When AlGa3GeO8 (No. 8) is calculated with HSE06, the calculated E_g (direct) is 4.633 eV.